* Ti3Rh2In3 (P-62m): TM density of states within about 0.2 eV of the Fermi energy 0.548 states/eV per atom
* infinite-layer CaCuO$_2$: r2SCAN-L density of states within about 0.2 eV of the Fermi energy 0.182 states/eV per atom, average v$_F$ 6.514 10⁵ m/s
* Ni$_3$Sb$_4$ (nickel antimonide) (C2/m), external pressure of 2.5 GPa: MVS density of states within about 0.2 eV of the Fermi energy 0.469 states/eV per atom
* tetragonal Mo$_2$B, +1% biaxial (001) strain at constant perpendicular cell length: LDA density of states within about 0.2 eV of the Fermi energy 0.743 states/eV per atom